* rhombohedral ZrTa<sub>3</sub>O<sub>6</sub> [R-3]: SevenNet-0 (machine-learned potential) C44 47.24 GPa, highest zone-center phonon frequency of the computed cell 628.9 cm-1, isotropic Poisson ratio (VRH) 0.340, longitudinal wave speed c<sub>L</sub> in a polycrystal 4.431 km s⁻¹, v<sub>t</sub> (polycrystal) 2.181 km s⁻¹, Debye temperature from elastic constants 300.6 K
* trigonal GaB<sub>3</sub>As<sub>3</sub>Sb [P3m1]: PBEsol C44 64.91 GPa, isotropic Poisson ratio (VRH) 0.214, theoretical Vickers hardness (H<sub>v</sub>, empirical model) 11.10 GPa, longitudinal wave speed c<sub>L</sub> in a polycrystal 6.020 km s⁻¹, v<sub>t</sub> (polycrystal) 3.631 km s⁻¹, Debye temperature from elastic constants 467.6 K
* trigonal Mo<sub>3</sub>S<sub>3</sub>Se<sub>2</sub>Te [P3m1]: rVV10 C44 13.64 GPa, isotropic Poisson ratio (VRH) 0.251
* trigonal Zr<sub>3</sub>S<sub>3</sub>SeTe<sub>2</sub> [P31m]: rVV10 C44 9.68 GPa, isotropic Poisson ratio (VRH) 0.246
* tetragonal BaAuSnGe<sub>2</sub> [I4mm]: SevenNet-l3i5 (machine-learned potential) C44 12.67 GPa, highest zone-center phonon frequency of the computed cell 146.8 cm-1, formation energy referenced to the I4mm phases of BaAuSn<sub>3</sub> and BaAuGe<sub>3</sub> 34.27 meV per atom, isotropic Poisson ratio (VRH) 0.413, longitudinal wave speed c<sub>L</sub> in a polycrystal 2.968 km s⁻¹, v<sub>t</sub> (polycrystal) 1.145 km s⁻¹
* tetragonal Mg<sub>4</sub>Bi<sub>2</sub>O [I4/mmm]: MACE-MPA-0 (machine-learned potential) C44 21.99 GPa, isotropic Poisson ratio (VRH) 0.234, longitudinal wave speed c<sub>L</sub> in a polycrystal 3.549 km s⁻¹, v<sub>t</sub> (polycrystal) 2.091 km s⁻¹, Debye temperature from elastic constants 252.9 K
* hexagonal Hf<sub>4</sub>AuC<sub>2</sub>As [P-6m2]: PET-OMat-S (machine-learned potential) C44 81.67 GPa, isotropic Poisson ratio (VRH) 0.294, longitudinal wave speed c<sub>L</sub> in a polycrystal 4.547 km s⁻¹, v<sub>t</sub> (polycrystal) 2.458 km s⁻¹, Debye temperature from elastic constants 322.5 K
* trigonal Na<sub>2</sub>ThAs<sub>2</sub> [P-3m1]: PET-OMat-S (machine-learned potential) C44 26.17 GPa, isotropic Poisson ratio (VRH) 0.236, longitudinal wave speed c<sub>L</sub> in a polycrystal 3.822 km s⁻¹, v<sub>t</sub> (polycrystal) 2.245 km s⁻¹, Debye temperature from elastic constants 247.7 K
* TaWRu4Pt2 [I4/mmm]: SevenNet-l3i5 (machine-learned potential) C44 89.22 GPa, isotropic Poisson ratio (VRH) 0.375, longitudinal wave speed c<sub>L</sub> in a polycrystal 4.901 km s⁻¹, v<sub>t</sub> (polycrystal) 2.195 km s⁻¹, Debye temperature from elastic constants 298.3 K
* cubic Y<sub>2</sub>CuAu [Fm-3m]: PBEsol C44 38.88 GPa, isotropic Poisson ratio (VRH) 0.323, longitudinal wave speed c<sub>L</sub> in a polycrystal 3.989 km s⁻¹, v<sub>t</sub> (polycrystal) 2.041 km s⁻¹, Debye temperature from elastic constants 245.5 K
* WIrCu [P4/nmm]: PET-OMat-S (machine-learned potential) C44 99.44 GPa, isotropic Poisson ratio (VRH) 0.327, longitudinal wave speed c<sub>L</sub> in a polycrystal 4.471 km s⁻¹, v<sub>t</sub> (polycrystal) 2.268 km s⁻¹, Debye temperature from elastic constants 311.8 K
* rhombohedral InGa<sub>2</sub>B<sub>2</sub>P<sub>5</sub> [R3m]: PBEsol C44 51.96 GPa, isotropic Poisson ratio (VRH) 0.258, theoretical Vickers hardness (H<sub>v</sub>, empirical model) 8.237 GPa, longitudinal wave speed c<sub>L</sub> in a polycrystal 6.386 km s⁻¹, v<sub>t</sub> (polycrystal) 3.648 km s⁻¹, Debye temperature from elastic constants 465.3 K
* rhombohedral TiNb<sub>3</sub>C<sub>3</sub> [R3m]: MACE-MPA-0 (machine-learned potential) (remark: doubtful: the cell is unstable against strain in DFT) C44 9.43 GPa, isotropic Poisson ratio (VRH) 0.389
* cubic ZrCoCuZn [F-43m]: HSE06 C44 84.36 GPa, max. atomic spin moment m<sub>s</sub> 1.905 Bohr magnetons, isotropic Poisson ratio (VRH) 0.286, longitudinal wave speed c<sub>L</sub> in a polycrystal 5.154 km s⁻¹, v<sub>t</sub> (polycrystal) 2.819 km s⁻¹, Debye temperature from elastic constants 379.4 K
* cubic ZrTaMo<sub>2</sub> [Fm-3m]: r2SCAN C44 29.77 GPa, isotropic Poisson ratio (VRH) 0.398, longitudinal wave speed c<sub>L</sub> in a polycrystal 4.797 km s⁻¹, v<sub>t</sub> (polycrystal) 1.976 km s⁻¹, Debye temperature from elastic constants 256.4 K
* rhombohedral Cu<sub>2</sub>HfBr<sub>6</sub> [R-3]: SevenNet-0 (machine-learned potential) C44 2.25 GPa, isotropic Poisson ratio (VRH) 0.284, longitudinal wave speed c<sub>L</sub> in a polycrystal 1.599 km s⁻¹, v<sub>t</sub> (polycrystal) 0.879 km s⁻¹, Debye temperature from elastic constants 93.35 K
* rhombohedral Be<sub>3</sub>MgSeTe<sub>3</sub> [R3m]: GFN1-xTB (tight binding) C44 35.63 GPa, isotropic Poisson ratio (VRH) 0.271, longitudinal wave speed c<sub>L</sub> in a polycrystal 5.356 km s⁻¹, v<sub>t</sub> (polycrystal) 3.001 km s⁻¹, Debye temperature from elastic constants 356.0 K
* tetragonal Sr<sub>2</sub>Sc<sub>2</sub>O<sub>5</sub> [P4/mmm]: BLYP C44 41.57 GPa
* hexagonal YPdP [P6<sub>3</sub>/mmc]: r2SCAN C44 44.48 GPa, isotropic Poisson ratio (VRH) 0.319, longitudinal wave speed c<sub>L</sub> in a polycrystal 5.344 km s⁻¹, v<sub>t</sub> (polycrystal) 2.756 km s⁻¹, Debye temperature from elastic constants 345.6 K
* rhombohedral ZnSnCl<sub>6</sub> [R-3]: SevenNet-l3i5 (machine-learned potential) C44 14.20 GPa, isotropic Poisson ratio (VRH) 0.304, longitudinal wave speed c<sub>L</sub> in a polycrystal 3.674 km s⁻¹, v<sub>t</sub> (polycrystal) 1.948 km s⁻¹, Debye temperature from elastic constants 225.0 K
* SrYInSnO6 [R3]: MACE-MPA-0 (machine-learned potential) C44 45.15 GPa, isotropic Poisson ratio (VRH) 0.318, longitudinal wave speed c<sub>L</sub> in a polycrystal 5.811 km s⁻¹, v<sub>t</sub> (polycrystal) 3.003 km s⁻¹, Debye temperature from elastic constants 408.9 K
* MgSnN2 [P3m1]: LDA C44 50.16 GPa, isotropic Poisson ratio (VRH) 0.301, longitudinal wave speed c<sub>L</sub> in a polycrystal 6.373 km s⁻¹, v<sub>t</sub> (polycrystal) 3.397 km s⁻¹, Debye temperature from elastic constants 472.8 K
* rhombohedral Ga<sub>4</sub>PBi<sub>3</sub> [R3m]: PET-MAD-S 1.6 (machine-learned potential) C44 26.73 GPa, isotropic Poisson ratio (VRH) 0.254, longitudinal wave speed c<sub>L</sub> in a polycrystal 3.553 km s⁻¹, v<sub>t</sub> (polycrystal) 2.040 km s⁻¹, Debye temperature from elastic constants 219.5 K
* tetragonal ZrNbMo [I4mm]: PBEsol C44 -3.91 GPa, Drude plasma energy ħω_p averaged over directions 5.348 eV, unscreened plasma energy in the basal plane 5.816 eV, free-carrier plasma energy in the c direction 4.260 eV, bulk resistivity × MFP, directional mean 7.605 10⁻¹⁶ Ω m², ρλ perpendicular to the c-axis 6.514 10⁻¹⁶ Ω m²
* trigonal AgRb<sub>2</sub>GaF<sub>6</sub> [P-3m1]: PET-MAD-S 1.6 (machine-learned potential) C44 3.86 GPa, isotropic Poisson ratio (VRH) 0.299, longitudinal wave speed c<sub>L</sub> in a polycrystal 2.881 km s⁻¹, v<sub>t</sub> (polycrystal) 1.544 km s⁻¹, Debye temperature from elastic constants 194.1 K
* tetragonal LiMg<sub>2</sub>GaS<sub>4</sub> [I-42m]: SevenNet-0 (machine-learned potential) C44 29.70 GPa, isotropic Poisson ratio (VRH) 0.308, longitudinal wave speed c<sub>L</sub> in a polycrystal 5.524 km s⁻¹, v<sub>t</sub> (polycrystal) 2.909 km s⁻¹, Debye temperature from elastic constants 346.5 K
* Al3ScO6 [R-3]: MACE-MPA-0 (machine-learned potential) C44 106.1 GPa, isotropic Poisson ratio (VRH) 0.322, longitudinal wave speed c<sub>L</sub> in a polycrystal 8.818 km s⁻¹, v<sub>t</sub> (polycrystal) 4.515 km s⁻¹, Debye temperature from elastic constants 701.0 K
* tetragonal Hg<sub>2</sub>Cd<sub>2</sub>Se<sub>3</sub>Te [P-4m2]: Stillinger-Weber (force field) C44 25.85 GPa, isotropic Poisson ratio (VRH) 0.306, longitudinal wave speed c<sub>L</sub> in a polycrystal 3.332 km s⁻¹, v<sub>t</sub> (polycrystal) 1.762 km s⁻¹, Debye temperature from elastic constants 190.4 K
* cubic ZrNiCuAl [F-43m]: rev-vdW-DF2 C44 57.16 GPa, isotropic Poisson ratio (VRH) 0.353, longitudinal wave speed c<sub>L</sub> in a polycrystal 5.525 km s⁻¹, v<sub>t</sub> (polycrystal) 2.636 km s⁻¹, Debye temperature from elastic constants 361.6 K
* rhombohedral MgZn<sub>4</sub>SeTe<sub>4</sub> [R3m]: PET-OMat-S (machine-learned potential) C44 16.02 GPa, isotropic Poisson ratio (VRH) 0.303, longitudinal wave speed c<sub>L</sub> in a polycrystal 3.673 km s⁻¹, v<sub>t</sub> (polycrystal) 1.952 km s⁻¹, Debye temperature from elastic constants 210.6 K
* rhombohedral V<sub>2</sub>WB<sub>6</sub> [R-3m]: PET-OMat-S (machine-learned potential) C44 184.2 GPa, isotropic Poisson ratio (VRH) 0.201, longitudinal wave speed c<sub>L</sub> in a polycrystal 8.231 km s⁻¹, v<sub>t</sub> (polycrystal) 5.035 km s⁻¹, Debye temperature from elastic constants 819.9 K
* tetragonal TaRhNiAu [I-4m2]: MACE-MPA-0 (machine-learned potential) C44 138.1 GPa, isotropic Poisson ratio (VRH) 0.327, longitudinal wave speed c<sub>L</sub> in a polycrystal 5.056 km s⁻¹, v<sub>t</sub> (polycrystal) 2.564 km s⁻¹, Debye temperature from elastic constants 347.3 K